First-principles data

| crystal | system | theory | remark | result |
|---|---|---|---|---|
| reaction of adsorbed cyclo[C(C(CH)(CH₃))CHCHC(CH₃)(O)CHCH] with adsorbed O to adsorbed cyclo[C(C(CH)(CH₃))CCHC(CH₃)(O)CHCH] and OH on Ru(10-11) | - | harmonic transition-state theory on rev-vdW-DF2 | this method missed its lab check on barriers | log₁₀(k_1/s⁻¹), forward step, per site with θ = 1 for each adsorbed reactant, T = 200 °C -2.0; log₁₀(k_1/s⁻¹), forward step, per site with θ = 1 for each adsorbed reactant, T = 300 °C 0.6; log₁₀(k_1/s⁻¹), forward step, per site with θ = 1 for each adsorbed reactant, T = 400 °C 2.4; log10 k_b (s⁻¹ per site, unit coverages) at 300 °C 1.4 |
| the reaction CH3C(CH3)NH* → CH3C(CH3)N* + H* on N/Ti-terminated TiN(100) | - | harmonic transition-state theory on r2SCAN+rVV10//rev-vdW-DF2 | the same calculation in rev-vdW-DF2 missed its lab check on barriers | log10 of the rate constant of the forward reaction in s⁻¹ at 200 °C 3.2; log10 of the rate constant of the forward reaction in s⁻¹ at 300 °C 5.0; log10 of the rate constant of the forward reaction in s⁻¹ at 400 °C 6.2; log10 k_b (s⁻¹ per site, unit coverages) at 300 °C 7.4; log10 γ at 300 °C, γ = reaction probability per gas-surface collision -2.4 |
| bond-breaking step that turns adsorbed Al(CH₃)Br₂ into adsorbed Al(CH₃)Br plus bromine adatom on Al/Sc-terminated Al₃Sc(111) | - | harmonic transition-state theory on optB88-vdW//rev-vdW-DF2 | the same calculation in rev-vdW-DF2 missed its lab check on barriers | log10 of the rate constant of the forward reaction in s⁻¹ at 200 °C 11.3; log10 of the rate constant of the forward reaction in s⁻¹ at 300 °C 11.5; log10 of the rate constant of the forward reaction in s⁻¹ at 400 °C 11.5; log10 k_b (s⁻¹ per site, unit coverages) at 300 °C 9.8; log10 γ at 300 °C, γ = reaction probability per gas-surface collision 0.0 |
| reaction Al(CH3CH(CH2)CH3)* + H* → Al* + CH3CH(CH3)CH3* on Al-terminated Al3Ti(110) | - | harmonic transition-state theory on optB88-vdW//rev-vdW-DF2 | the same calculation in rev-vdW-DF2 missed its lab check on barriers | log₁₀(k_1/s⁻¹), forward step, per site with θ = 1 for each adsorbed reactant, T = 200 °C -5.8; log₁₀(k_1/s⁻¹), forward step, per site with θ = 1 for each adsorbed reactant, T = 300 °C -2.5; log₁₀(k_1/s⁻¹), forward step, per site with θ = 1 for each adsorbed reactant, T = 400 °C -0.1; log10 k_b (s⁻¹ per site, unit coverages) at 300 °C -3.2 |
| Rh(CH₃)F₅* + H* -> RhF₅* + CH₄* on Rh (111) | - | harmonic transition-state theory on rev-vdW-DF2 | this method missed its lab check on barriers; the saddle is only one stage's, and another may be higher; a much lower path may exist; DFT didn't follow the whole path | log₁₀(k_1/s⁻¹), forward step, per site with θ = 1 for each adsorbed reactant, T = 200 °C 0.0; log₁₀(k_1/s⁻¹), forward step, per site with θ = 1 for each adsorbed reactant, T = 300 °C 2.2; log₁₀(k_1/s⁻¹), forward step, per site with θ = 1 for each adsorbed reactant, T = 400 °C 3.9; log10 k_b (s⁻¹ per site, unit coverages) at 300 °C -3.7 |
| Mo(CH₂CHCH₂)* + O* -> Mo(CH₂CHCH)* + OH* on Mo (110) | - | harmonic transition-state theory on r2SCAN+rVV10//rev-vdW-DF2 | the same calculation in rev-vdW-DF2 missed its lab check on barriers | log₁₀(k_1/s⁻¹), forward step, per site with θ = 1 for each adsorbed reactant, T = 200 °C 0.1; log₁₀(k_1/s⁻¹), forward step, per site with θ = 1 for each adsorbed reactant, T = 300 °C 2.3; log₁₀(k_1/s⁻¹), forward step, per site with θ = 1 for each adsorbed reactant, T = 400 °C 3.9; log10 k_b (s⁻¹ per site, unit coverages) at 300 °C 9.8 |
| reaction Al(CH3CH(CH2)CH3)(CH3CH(CH3)O)* → Al(CH3CH(CH2)CH3)* + CH3CH(CH3)O* on Al-terminated γ-TiAl(110) | - | harmonic transition-state theory on r2SCAN+rVV10//rev-vdW-DF2 | the same calculation in rev-vdW-DF2 missed its lab check on barriers; the slab's lower magnetic state isn't used | log10 of the rate constant of the forward reaction in s⁻¹ at 200 °C 5.1; log10 of the rate constant of the forward reaction in s⁻¹ at 300 °C 6.3; log10 of the rate constant of the forward reaction in s⁻¹ at 400 °C 7.2; log10 k_b (s⁻¹ per site, unit coverages) at 300 °C 7.8 |
| decomposition of surface-bound CH₂NC(CH₂)N to surface-bound CH₂CN and CH₂N on silicon-terminated NiSi₂(111) | - | harmonic transition-state theory on RPBE//rev-vdW-DF2 | - | log10 of the rate constant of the forward reaction in s⁻¹ at 200 °C 9.4; log10 of the rate constant of the forward reaction in s⁻¹ at 300 °C 10.3; log10 of the rate constant of the forward reaction in s⁻¹ at 400 °C 10.9; log10 k_b (s⁻¹ per site, unit coverages) at 300 °C 7.5 |
| the reaction SiFCH3* → SiCH3* + F* on Si-terminated IrSi(011) (axes b < a < c) | - | harmonic transition-state theory on RPBE//rev-vdW-DF2 | - | log10 of the rate constant of the forward reaction in s⁻¹ at 200 °C 7.7; log10 of the rate constant of the forward reaction in s⁻¹ at 300 °C 8.6; log10 of the rate constant of the forward reaction in s⁻¹ at 400 °C 9.2; log10 k_b (s⁻¹ per site, unit coverages) at 300 °C 6.8 |
| SiIOC(CH₃)(CHC(CH₃)(O))_ads → acac_ads + SiI_ads on PtSi(011) (Si termination, b < a < c) | acac: acetylacetonate | harmonic transition-state theory on optB88-vdW//rev-vdW-DF2 | the same calculation in rev-vdW-DF2 missed its lab check on barriers; a much lower path may exist | log10 of the rate constant of the forward reaction in s⁻¹ at 200 °C -2.5; log10 of the rate constant of the forward reaction in s⁻¹ at 300 °C 0.5; log10 of the rate constant of the forward reaction in s⁻¹ at 400 °C 2.6; log10 k_b (s⁻¹ per site, unit coverages) at 300 °C 4.2 |
| CNC(CH₃)(O)NC* → CH₃C(O)NC* + CN* on Ni(111) | - | harmonic transition-state theory on RPBE//rev-vdW-DF2 | - | log10 of the rate constant of the forward reaction in s⁻¹ at 200 °C 13.0; log10 of the rate constant of the forward reaction in s⁻¹ at 300 °C 13.1; log10 of the rate constant of the forward reaction in s⁻¹ at 400 °C 13.1; log10 k_b (s⁻¹ per site, unit coverages) at 300 °C 4.6 |
| amidinate ligand loss from Al(CH₃CH(CH₂)CH₃)(Me-amd)* to give Al(CH₃CH(CH₂)CH₃)* and Me-amd* on Al/Ir-terminated IrAl(110) | Me-amd: N,N'-dimethylacetamidinate | harmonic transition-state theory on rev-vdW-DF2 | this method missed its lab check on barriers | log10 of the rate constant of the forward reaction in s⁻¹ at 200 °C 4.5; log10 of the rate constant of the forward reaction in s⁻¹ at 300 °C 5.9; log10 of the rate constant of the forward reaction in s⁻¹ at 400 °C 6.9; log10 k_b (s⁻¹ per site, unit coverages) at 300 °C 7.5 |
| the reaction SiCl4* → SiCl3* + Cl* on Si-terminated tetragonal MoSi2(112) precovered with 7.3 N per nm² | 1.24 nm² cell | harmonic transition-state theory on r2SCAN+rVV10//rev-vdW-DF2 | the same calculation in rev-vdW-DF2 missed its lab check on clean surfaces' barriers; the surface itself rearranges; the layer has a lower arrangement that the search missed; may include a further rebuilding of the surface | log10 of the rate constant of the forward reaction in s⁻¹ at 200 °C 2.3; log10 of the rate constant of the forward reaction in s⁻¹ at 300 °C 4.0; log10 of the rate constant of the forward reaction in s⁻¹ at 400 °C 5.3 |
| CH₃CH(CH₃)NC(CH₃)NC(CH₂)CH₂* → CH₃CH(CH₂)NC(CH₃)NC(CH₂)CH₂* + H* on Cu(111) | - | harmonic transition-state theory on r2SCAN+rVV10//rev-vdW-DF2 | the same calculation in rev-vdW-DF2 missed its lab check on barriers | log10 of the rate constant of the forward reaction in s⁻¹ at 200 °C -0.8; log10 of the rate constant of the forward reaction in s⁻¹ at 300 °C 1.5; log10 of the rate constant of the forward reaction in s⁻¹ at 400 °C 3.2; log10 k_b (s⁻¹ per site, unit coverages) at 300 °C 6.3 |
| the reaction CH2OH* → HCHO* + H* on Co/Si-terminated CoSi(100) | - | harmonic transition-state theory on optB88-vdW//rev-vdW-DF2 | the same calculation in rev-vdW-DF2 missed its lab check on barriers | log10 of the rate constant of the forward reaction in s⁻¹ at 200 °C 7.4; log10 of the rate constant of the forward reaction in s⁻¹ at 300 °C 8.4; log10 of the rate constant of the forward reaction in s⁻¹ at 400 °C 9.1; log10 k_b (s⁻¹ per site, unit coverages) at 300 °C 4.5 |
| the reaction CHCHC* → C2H2* + C* on Al-terminated θ-CuAl2(001) | - | harmonic transition-state theory on optB88-vdW//rev-vdW-DF2 | the same calculation in rev-vdW-DF2 missed its lab check on barriers | log10 of the rate constant of the forward reaction in s⁻¹ at 200 °C 0.8; log10 of the rate constant of the forward reaction in s⁻¹ at 300 °C 2.8; log10 of the rate constant of the forward reaction in s⁻¹ at 400 °C 4.3; log10 k_b (s⁻¹ per site, unit coverages) at 300 °C 6.9 |
| elementary reaction Al(N(CH₃)₂)3(ad) → Al(N(CH₃)₂)2(ad) + N(CH₃)₂(ad) on RhAl(110) (Al/Rh-terminated) | - | harmonic transition-state theory on RPBE//rev-vdW-DF2 | - | log10 of the rate constant of the forward reaction in s⁻¹ at 200 °C 8.5; log10 of the rate constant of the forward reaction in s⁻¹ at 300 °C 9.3; log10 of the rate constant of the forward reaction in s⁻¹ at 400 °C 9.9; log10 k_b (s⁻¹ per site, unit coverages) at 300 °C 10.3; log10 γ at 300 °C, γ = reaction probability per gas-surface collision -2.8 |
| the reaction SiFI* → SiF* + I* on Si-terminated NbSi2(10-12) | - | harmonic transition-state theory on optB88-vdW//rev-vdW-DF2 | the same calculation in rev-vdW-DF2 missed its lab check on barriers | log10 of the rate constant of the forward reaction in s⁻¹ at 200 °C 11.6; log10 of the rate constant of the forward reaction in s⁻¹ at 300 °C 11.7; log10 of the rate constant of the forward reaction in s⁻¹ at 400 °C 11.8; log10 k_b (s⁻¹ per site, unit coverages) at 300 °C 4.5 |
| the reaction CH3NCH2* → CH2NCH2* + H* on Ir(111) | - | harmonic transition-state theory on optB88-vdW//rev-vdW-DF2 | the same calculation in rev-vdW-DF2 missed its lab check on barriers | log10 of the rate constant of the forward reaction in s⁻¹ at 200 °C 5.2; log10 of the rate constant of the forward reaction in s⁻¹ at 300 °C 6.6; log10 of the rate constant of the forward reaction in s⁻¹ at 400 °C 7.6; log10 k_b (s⁻¹ per site, unit coverages) at 300 °C 7.0; log10 γ at 300 °C, γ = reaction probability per gas-surface collision 0.0 |
| the reaction SiH2N(CH3)2* → N(CH3)2* + SiH2* on Si-terminated Mo3Si(110) | - | harmonic transition-state theory on rev-vdW-DF2 | this method missed its lab check on barriers; further bonds break past the saddle | log10 of the rate constant of the forward reaction in s⁻¹ at 200 °C 6.3; log10 of the rate constant of the forward reaction in s⁻¹ at 300 °C 7.7; log10 of the rate constant of the forward reaction in s⁻¹ at 400 °C 8.6; log10 k_b (s⁻¹ per site, unit coverages) at 300 °C 9.5 |
| the reaction TaH(Cp)* → Ta(Cp)* + H* on N-terminated ε-TaN(10-11) | - | harmonic transition-state theory on RPBE//rev-vdW-DF2 | - | log10 of the rate constant of the forward reaction in s⁻¹ at 200 °C 7.9; log10 of the rate constant of the forward reaction in s⁻¹ at 300 °C 8.9; log10 of the rate constant of the forward reaction in s⁻¹ at 400 °C 9.6; log10 k_b (s⁻¹ per site, unit coverages) at 300 °C 9.4 |
| reaction Hf(MeCp)(NH2)* → Hf(MeCp)(NH)* + H* on Hf/N-terminated HfN(100) | - | harmonic transition-state theory on optB88-vdW//rev-vdW-DF2 | the same calculation in rev-vdW-DF2 missed its lab check on barriers; the program warned about an electronic state; the barrier may be too low, as DFT didn't follow the whole path | log10 of the rate constant of the forward reaction in s⁻¹ at 200 °C 6.4; log10 of the rate constant of the forward reaction in s⁻¹ at 300 °C 7.5; log10 of the rate constant of the forward reaction in s⁻¹ at 400 °C 8.3; log10 k_b (s⁻¹ per site, unit coverages) at 300 °C 2.8 |
| reaction Ti(CH3)2Cp2* → Ti(CH3)2(Cp)* + (Cp)* on Si-terminated C54-TiSi2(111) | - | harmonic transition-state theory on r2SCAN+rVV10//rev-vdW-DF2 | the same calculation in rev-vdW-DF2 missed its lab check on barriers; a much lower path may exist; DFT didn't follow the whole path | log10 of the rate constant of the forward reaction in s⁻¹ at 200 °C 1.1; log10 of the rate constant of the forward reaction in s⁻¹ at 300 °C 3.2; log10 of the rate constant of the forward reaction in s⁻¹ at 400 °C 4.7; log10 γ at 300 °C, γ = reaction probability per gas-surface collision -8.4 |
| conversion of cyclo[CH(SiI₂)CHCHCHCH](ads) to Cp(ads) and SiI₂(ads) on TiSi(210) terminated by silicon (cell setting b < c < a) | - | harmonic transition-state theory on rev-vdW-DF2 | this method missed its lab check on barriers; close to its periodic image, so may depend on the cell's size; the saddle is mainly another motion than the bond's breaking; further bonds break past the saddle | log10 of the rate constant of the forward reaction in s⁻¹ at 200 °C 10.6; log10 of the rate constant of the forward reaction in s⁻¹ at 300 °C 11.0; log10 of the rate constant of the forward reaction in s⁻¹ at 400 °C 11.3 |